Simulation summary

With PET-OMAD-S (machine-learned potential), we obtain for Co₂Si₂Zr (space group I4/mmm) (under 5 GPa pressure) a bulk modulus B0 of 206 GPa.